DFT results

r²SCAN+rVV10 run on α-cristobalite SiO₂(101) with a single-silanol density of 4.9 nm⁻², band of the O-H stretch of weakly hydrogen-bonded OH bonded to Si (one mode per cell) at the reacting site before the step O-SiH2I* + H2O → O-SiH2(OH)* + HI (earlier: SiH2I2 binds at O-H and loses I as HI), 1.6 nm² cell finished: mean bond distance of the stretching bonds = 0.967 Å, bond-projected interatomic force constant in Cartesian coordinates = 46.8 eV/Å², length of the H···I hydrogen bond = 2.83 Å